compound; space group; theory; result
Ca2Rh12Si7; P-3; DFT (r2SCAN); resistivity × MFP, worst axis 26.1 ×10⁻¹⁶ Ω m²
CoRuF6; R-3; r2SCAN+U; "minimum Ru–F interatomic distance 1.93 Å; minimum Co–F interatomic distance 2.03 Å"
Ca4Ir; I4_1/amd; DFT (r2SCAN); "Ca-3d N(E_F) per eV per Ca atom 0.36; Ir-5d N(E_F) per eV per Ir atom 0.19"
U2H2BrCl3; P3m1; r2SCAN+rVV10; net magnetic moment μ 0.00 μB per atom
Gd2Y3S6; C2/m; DFT (r2SCAN); net magnetic moment μ 0.00 μB per atom
Ba2Ni2ClF7; P2_1/m; r2SCAN+U; E_form -3.13 eV per atom
ZrOsSi; Pnma; DFT (r2SCAN); "N(E_F) with SOC 0.13 per eV per atom; atomization energy per atom with SOC 6.91 eV per atom"
Ag2NiO3; P-3m1; r2SCAN+U; "reflectivity for light of wavelength 450 nm 6 %; reflectivity for light of wavelength 550 nm 52 %; reflectivity for light of wavelength 633 nm 74 %; reflectivity for light of wavelength 650 nm 76 %"